DFT results

RbAl(SeO4)2 in C2/m was studied in r2SCAN, where its V/N equals 16.2 A^3/atom.